DFT results

the reaction Si(CH3)3(OCH(CH2N(CH3)2)(CH3))* → dmap* + Si(CH3)3* on Cu(111), dmap: 1-dimethylamino-2-propoxide by rev-vdW-DF2 => O-Si distance in the transition state (breaking bond) 2.15 Å, magnitude of the transition state's imaginary frequency (rigid slab) 130 cm-1, net Bader charge on the adsorbate in the transition state -0.30 e, zero-point correction to the forward barrier -0.05 eV